Computed values

Cs2TlVSe4 in I-42m, Cd substituting for Tl, 1 in 4 by PBEsol+DMFT → largest lasting moment of a d shell in the paramagnet 0.573 μB, largest instantaneous moment of a d shell 1.792 μB
Cr23C6 in Fm-3m, Ga substituting for Cr (4-fold site), 1 in 23 by PBEsol → substitution energy 0.48 eV